Computed values

Crystal	Space group	System	Method	Result
GaAl₂NP₂	P3m1	-2.25% biaxial strain in the (0001) plane	DFT-PBEsol	strain energy 11.69 meV atom⁻¹; direction-averaged in-plane stress σip (positive for tension) -5.071 GPa
GaBNP	P3m1	+3.6% biaxial strain in the (0001) plane, other dimensions held	TPSS	strain energy 35.64 meV atom⁻¹; direction-averaged in-plane stress σip (positive for tension) 12.66 GPa
zincblende indium phosphide	-	+2.4% uniaxial strain along [110], other dimensions held	PET-MAD-S 1.6 (machine-learned potential)	strain energy 4.791 meV atom⁻¹; applied uniaxial stress (σ > 0 for tension) 2.521 GPa
wurtzite silicon carbide	-	+3% biaxial strain in the (10-10) plane	GFN1-xTB (tight binding)	strain energy 27.87 meV atom⁻¹; direction-averaged in-plane stress σip (positive for tension) 12.64 GPa